thermal ALD of Ru on Ru(0001) from Ru(acac)3, then NH3, then H2, doses: 10 Pa for 2 s then 100 Pa for 10 s then 100 Pa for 10 s, with 5 s purges, acac: acetylacetonate by a mean-field microkinetic model on optB88-vdW//rev-vdW-DF2 (worse than guessing on published processes) (remark: this model missed its lab check; the model has no sink for the precursor's carbon, so any that stays limits growth; no sign that the precursor is stable) → highest temperature of the ALD window (scanned from 50 to 400 °C) 400 °C
thermal ALD of Rh on Rh(111) from Rh(MeCp)(chd), then N2H4, doses: 10 Pa for 2 s then 100 Pa for 10 s, with 5 s purges, chd: 1,3-cyclohexadiene by a mean-field microkinetic model on rev-vdW-DF2 (worse than guessing on published processes) (remark: this model missed its lab check; the model has no sink for the precursor's carbon, so any that stays limits growth; no sign that the precursor is stable; rests on which adsorbates are assumed to crowd each other; the precursor may go on decomposing, so the real window may end far lower; the film may be impure) → highest temperature of the ALD window (scanned from 50 to 400 °C) 400 °C